When atomic H adsorbed on Ir(211) precovered with 1.6 (EtCp) per nm² (1.82 nm² cell) is calculated with rev-vdW-DF2, the net charge of the adsorbed species by Bader analysis is -0.18 e, the ΔΦ_ads is 0.01 eV and the highest harmonic wavenumber of the adsorbate is 1378 cm-1.

When Ru(cyclo[C(CHCH3)CHCHCHCH]) adsorbed on Ru/Si-terminated CsCl-type RuSi(110) precovered with 12.3 Si per nm² (0.97 nm² cell) is calculated with rev-vdW-DF2 (remark: the surface itself rearranges), the net charge of the adsorbed species by Bader analysis is -1.15 e, the ΔΦ_ads is -0.56 eV and the highest harmonic wavenumber of the adsorbate is 3145 cm-1.

We ran rev-vdW-DF2 on SiH3Cl adsorbed on Si-terminated PtSi(011) (axes b < a < c) precovered with 3.8 CH2CHCH2 per nm² (supercell area of 1.58 nm²) and found that its net charge of the adsorbed species by Bader analysis is -0.01 e, its ΔΦ_ads is -0.18 eV and its highest harmonic wavenumber of the adsorbate is 2194 cm-1.

We ran rev-vdW-DF2 on CH₃CH₂OH(ads) on Ru(0001) at a preadsorbed 1,5-COD coverage of 1.3 nm⁻² (1.59 nm² cell, cod: 1,5-cyclooctadiene) and found that its net charge of the adsorbed species by Bader analysis is -0.05 e, its ΔΦ_ads is -0.22 eV and its highest harmonic wavenumber of the adsorbate is 3276 cm-1.